r2SCAN+rVV10 run on trigonal LiBaMg2MnO4(PO4)2 (P-3, trigonal) finished: density = 3.64 g/cc, formation energy with respect to competing phases = 75 meV/atom, cohesive energy per atom = 5.28 eV/atom
r2SCAN run on Hf3GeSi5 (Cmcm) finished: density = 8.40 g/cc, formation energy with respect to competing phases = 26 meV/atom, cohesive energy per atom = 5.69 eV/atom, electronic density of states at the Fermi level N(EF) = 0.21 per eV per atom
r2SCAN+rVV10 run on orthorhombic Na2SnGeP2 (Pmn21, orthorhombic) finished: density = 3.57 g/cc, formation energy with respect to competing phases = 19 meV/atom, cohesive energy per atom = 3.18 eV/atom
r2SCAN+rVV10 run on tetragonal Lu2BiO2 (I4/mmm, tetragonal) finished: density = 10.49 g/cc, formation energy with respect to competing phases = -59 meV/atom, cohesive energy per atom = 6.40 eV/atom, electronic density of states at the Fermi level N(EF) = 0.11 per eV per atom